Calculated properties

## Al (I4/mmm, no. 139), Sb substitutional (SbAl), site fraction 1/36
PBEsol results
substitution energy: 0.85 eV

## manganese tin carbide (Mn$_{3}$SnC) (Pm$\bar{3}$m, no. 221), Cl substitutional on C (ClC), site fraction 1/7
SevenNet-l3i5 (machine-learned potential) results
substitution energy: 1.90 eV

## Nb-Mo-Al compound Nb$_{6}$Mo$_{5}$Al (C2/m, no. 12), Ti substitutional on Nb (TiNb) (next to 2 Al, 6 Mo and 6 Nb), site fraction 1/12
r2SCAN results
substitution energy: -0.12 eV

## Au-Al compound AuAl$_{7}$ (Fm$\bar{3}$m, no. 225), In substitutional on Al (InAl) (next to 12 Al), site fraction 1/56
AM05 results
remark: doubtful: it includes the strain energy of another functional's geometry
substitution energy: 0.87 eV

## 1T-TiTe$_{2}$, Sb substitutional on Ti (SbTi), site fraction 1/9
r2SCAN+D3(BJ)-ATM results
substitution energy: 2.79 eV

## Ge$_{3}$N$_{4}$ (I4$_{1}$/amd, no. 141), Ru substitutional on Ge (RuGe) (6-fold site), site fraction 1/12
r2SCAN results
substitution energy: 1.42 eV

## lanthanum palladium germanide (LaPd$_{2}$Ge) (Pnma, no. 62), Cu substitutional on Pd (CuPd), site fraction 1/16
PET-MAD-S 1.6 (machine-learned potential) results
substitution energy: 1.10 eV

## L12 TiAl3 (Pm-3m), Pb substituting for Ti, 1 in 8
PBEsol results
substitution energy: 3.75 eV

## Sr-Ir-Zn compound Sr$_{2}$IrZn (R3m, no. 160), Zr substitutional on Sr (ZrSr) (site 1 of 2), site fraction 1/14
BLYP results
remark: doubtful: it includes the strain energy of another functional's geometry
substitution energy: 0.57 eV

## Pd-Al compound PdAl$_{2}$ (Fm$\bar{3}$m, no. 225), Ti substitutional on Al (TiAl), site fraction 1/32
HSE06 results
remark: doubtful
substitution energy: 0.98 eV

## silver gallium aluminum selenide (Ag$_{2}$GaAlSe$_{4}$) (I$\bar{4}$, no. 82), Sn substitutional on Al (SnAl), site fraction 1/4
LDA results
remark: doubtful: it includes the strain energy of another functional's geometry
substitution energy: 1.98 eV

## MgP2 (Pna21), Te substituting for P (site 2 of 2), 1 in 16
LDA results
remark: doubtful: it includes the strain energy of another functional's geometry
substitution energy: 1.06 eV